{"compound": "PbTi₂SnO₆", "space_group": "Amm2", "method": "LDA", "remark": "doubtful: it relaxed to a cell whose proportions differ from the given one's by over 8%", "shear modulus (Hill average) [GPa]": 46.66, "Young's modulus (Hill average) [GPa]": 118.7, "Poisson's ratio (Hill average)": 0.272, "longitudinal speed of sound in a polycrystal [km/s]": 4.621, "transverse speed of sound in a polycrystal [km/s]": 2.585, "elastic Debye temperature [K]": 371.0}
{"compound": "RuCoPbO₆", "space_group": "P312", "method": "MACE-MPA-0 (machine-learned potential)", "shear modulus (Hill average) [GPa]": 33.02, "Young's modulus (Hill average) [GPa]": 85.88, "elastic constant C11 [GPa]": 172.9, "elastic constant C12 [GPa]": 85.00, "elastic constant C13 [GPa]": 44.85, "elastic constant C33 [GPa]": 62.15}
{"compound": "Au₅AgAl", "space_group": "P4/mmm", "method": "PET-OMAD-S (machine-learned potential)", "shear modulus (Hill average) [GPa]": 22.26, "Young's modulus (Hill average) [GPa]": 63.24, "elastic constant C11 [GPa]": 156.4, "elastic constant C12 [GPa]": 114.3, "elastic constant C13 [GPa]": 127.3, "elastic constant C33 [GPa]": 146.7}
{"compound": "W2TaMo3", "space_group": "P2/m", "method": "SevenNet-0 (machine-learned potential)", "shear modulus (Hill average) [GPa]": 36.31, "Young's modulus (Hill average) [GPa]": 104.0, "Poisson's ratio (Hill average)": 0.433, "longitudinal speed of sound in a polycrystal [km/s]": 4.660, "transverse speed of sound in a polycrystal [km/s]": 1.604, "elastic Debye temperature [K]": 213.7}